Computed values

| compound | symmetry | method | enthalpy of mixing ΔH_mix from the I-42d end members ZnCdTe2 and HgCdTe2 [meV/atom] |
|---|---|---|---|
| ZnHgCd2Te4 | C2 | PBEsol | 2.022 |